gas-phase reaction P(NHtBu)3 → P(NHtBu)2 + NHtBu by PBE0-D3(BJ) -> d_reactant(P-N), leaving ligand 1.715 angstrom, sum of Wiberg-Mayer bond orders to the leaving ligand 0.90, relaxed force constant of the cleaved bond, before cleavage 281 N/m, net Bader charge on the leaving group in the reactant -0.70 e, electronic dissociation energy with fragments kept at their geometries in the reactant 327 kJ mol⁻¹
gas-phase reaction PH2(NEtMe) → PH2 + NEtMe by PBE0-D3(BJ) -> d_reactant(P-N), leaving ligand 1.697 angstrom, sum of Wiberg-Mayer bond orders to the leaving ligand 0.96, relaxed force constant of the cleaved bond, before cleavage 374 N/m, net Bader charge on the leaving group in the reactant -0.68 e, electronic dissociation energy with fragments kept at their geometries in the reactant 292 kJ mol⁻¹